| Formula | System | Method | Remark | Result |
|---|---|---|---|---|
| N2H4 adsorbed on Ru(0001), with a full layer of H in fcc hollows | coverage 0.99 per nm², intact | vdW-DF2 | not checked against measurements | adsorption energy (negative if bound) -0.40 eV |
| SiMe3(OMe) adsorbed on dried amorphous SiO2, with strained, exposed Si and 1.4 free OH per nm² | coverage 0.69 per nm², intact | HSE06-D3//r2SCAN+rVV10 | the same calculation in r2SCAN+rVV10 missed its lab check; one small patch, and a learned potential made the glass; the surface is metastable, as it has a lower form | adsorption energy (negative if bound) -1.53 eV |
| SiH3(NMe2) adsorbed on β-Si3N4(0001) with 6.0 NH2 and 6.0 NH per nm² | coverage 0.67 per nm², intact | RPBE-D3//r2SCAN+rVV10 | not checked against measurements | adsorption energy (negative if bound) -0.42 eV |
| AlClI2 adsorbed on Al-terminated Al3Ti(110) | - | RPBE//rev-vdW-DF2 | the same calculation in rev-vdW-DF2 missed its lab check; some starts fell apart, so it may be short-lived | adsorption energy E_ads (negative = bound) -1.32 eV; energy of formation from Al(s), HCl(g), HI(g) and H2(g) -4.06 eV |
| HCl adsorbed on hydroxylated bixbyite In2O3(111), with 3.4 bridging OH per nm² | coverage 0.56 per nm², intact | r2SCAN+rVV10 | not checked against measurements; at best metastable, as a reacted form is lower in r2SCAN+rVV10 | adsorption energy (negative if bound) -0.26 eV |
| Si2H6 adsorbate on a Ni/Si-terminated NiSi(010) slab (bulk axes b < a < c) | - | RPBE//rev-vdW-DF2 | the same calculation in rev-vdW-DF2 missed its lab check | adsorption energy E_ads (negative = bound) -0.16 eV; E_form using SiH4 gas and H2 gas as references -0.04 eV |
| AlI3 adsorbed on the Al/Sc-terminated Al3Sc(111) surface | - | optB88-vdW//rev-vdW-DF2 | the same calculation in rev-vdW-DF2 missed its lab check | adsorption energy E_ads (negative = bound) -2.54 eV; reaction energy of formation from solid aluminum, gaseous HI and gaseous H2 -5.50 eV |
| Mo(110) with adsorbed MoOCl4 | - | r2SCAN+rVV10//rev-vdW-DF2 | the same calculation in rev-vdW-DF2 missed its lab check; some starts fell apart, so it may be short-lived | adsorption energy E_ads (negative = bound) -6.79 eV; energy of formation from Mo(s), HCl(g), H2O(g) and H2(g) -7.48 eV |
| OH adsorbed on bare wurtzite-phase ZnO(10-10) | molecularly adsorbed at 0.75 per nm² | r2SCAN+rVV10 | not checked against measurements; a self-trapped state could be lower; the gap nearly closes, so it's sensitive to the cell and method | adsorption energy (negative if bound) -1.90 eV |
| HfCp2Cl2 adsorbed on TiN(111), with a full layer of O in the places of the next N | molecularly adsorbed at 1.08 per nm² | r2SCAN+rVV10 | not checked against measurements; an idealized termination; a bond of the surface opens | adsorption energy (negative if bound) -0.93 eV |
| dicobalt hexacarbonyl tert-butylacetylene adsorbed on Ge(100)-(2×1), with one H on each dimer atom | molecularly adsorbed at 0.78 per nm² | rev-vdW-DF2//r2SCAN+rVV10 | not checked against measurements | adsorption energy (negative if bound) -0.54 eV |
| EtOH adsorbed on amorphous InGaZnO4 with 6.9 OH per nm² | molecularly adsorbed at 0.86 per nm² | HSE06-D3//r2SCAN+rVV10 | not checked against measurements; one small patch, and a learned potential made the glass; the surface is metastable, as it has a lower form | adsorption energy (negative if bound) -1.00 eV |